Calculated properties

r²SCAN+SOC gives a neutral In vacancy in In2Se in P63/mmc (24-atom cell) a density of states within about 0.4 eV of the Fermi energy of 0.214 states/eV per atom.
HSE06+D3 gives a sheet of PtS2 in R-3m (3 layers) an average electron effective mass of 0.34 m_0.
r2SCAN predicts that Zr substituting for La in CoLaH₆ in R3̄m, #166 (1 in every 4 substituted) has an energy of substitution of 3.30 eV.
HISS predicts that a neutral Cu vacancy (site 1 of 3) in Cu₃RhMg₄ in P4/mmm, #123 (supercell size: 32 atoms) has a density of states within about 0.4 eV of the Fermi energy of 0.318 states/eV per atom.
r²SCAN+rVV10 predicts that the (112̄0) surface of ordered InP₀.₂₅As₀.₂₅Sb₀.₅ in P3m1, #156 (11.0 Å thick film) has an E_vac − E_CBM of 4.03 eV.
LDA gives a 2D slab of ordered InSe₀.₂₅S₀.₇₅ (remark: doubtful) an E_vac − E_CBM of 4.83 eV.
SevenNet-l3i5 (machine-learned potential) predicts that Al₇Nb₂Ta₄ in R3m, #160 has a bulk modulus K of 160 GPa.
HSE06 gives the (110) surface of ZrPd5Zn4 in P4/mmm (8.5 Å film) a calculated band gap of 0.00 eV.
r2SCAN predicts that Cd substituting for Sc (site 2 of 2) in InSc₄Y₂N₇ in R3̄m, #166 (1 in every 12 substituted) (remark: doubtful) has a total spin magnetic moment of the cell of 0.371 μB and a max. atomic spin moment ms of 0.037 μB.
MS0 gives Hf substituting for Cu in chalcopyrite copper gallium disulfide (1 in every 8 substituted) (remark: doubtful: the moment doesn't fit the electron count, so bands are partly filled on this k-mesh) a total spin magnetic moment of the cell of 1.666 μB and a max. atomic spin moment ms of 0.653 μB.
HSE06 predicts that a neutral Zn vacancy in Zn₂Cu₅Au in Pbam, #55 (relative to the pure elements, supercell of 32 atoms) (remark: doubtful: it includes the strain energy of another functional's geometry) has a formation enthalpy of 1.10 eV.
MACE-MPA-0 (machine-learned potential) gives a neutral Pd-on-Y antisite in LaYPd2 in P4/mmm (32-atom cell, from the pure elements) a formation enthalpy of 0.89 eV.